MACE-MPA-0 (machine-learned potential) gives AgInAsCl (P3m1) an enthalpy of formation of -0.38 eV/atom.

Stillinger-Weber (force field) gives ordered Cd0.75Zn0.25Te0.75S0.25 (R3m) a bulk modulus B of 50 GPa.

PBEsol gives the (001) surface of C49 TiSi2 (Cmcm) (7.1 Å film) a surface energy γ of 1.88 J/m^2.

LDA predicts that ordered Hf0.5Zr0.5Br2Cl2 (P2) (remark: doubtful) has an orientationally averaged effective hole mass (harmonic average) of 1.535 m_e.

PBEsol predicts that Ru2Co3Rh (P3m1) has a crystal density of 11.10 g/cm3, a mean nearest-neighbor separation of 2.505 Å, a unit cell dimension a of 2.592 Å, a lattice constant c of 12.39 Å, a mean Co–neighbor distance (12 nearest neighbors) of 2.552 Å and a mean Rh–neighbor distance (12 nearest neighbors) of 2.606 Å.

LDA predicts that an isolated sheet of Janus PtSSe (1 ML) has an enthalpy of formation of -0.38 eV/atom.

rev-vdW-DF2 predicts that a (101) slab of lithium magnesium nitride (LiMgN) (≈12 Å thick, Li → Ag substitution at the outermost Li sites) (remark: doubtful: the gap is so narrow that the bands may be crossed or inverted) has a calculated lowest direct bandgap of 0.074 eV.

PBEsol predicts that a (001) slab of rutile tin dioxide (P42/mnm) (4.8-Å-thick slab) has an electron affinity χ of 5.75 eV. In experiments on SnO2 (P42/mnm), the electron affinity is 4.8 eV.